Calculations on Mo16YO44 (P1) with r²SCAN+U yield an energy of formation of -2.04 eV/atom.

Calculations on CoPrSrO4 (I4mm) with r²SCAN+U yield an energy of formation of -2.68 eV/atom.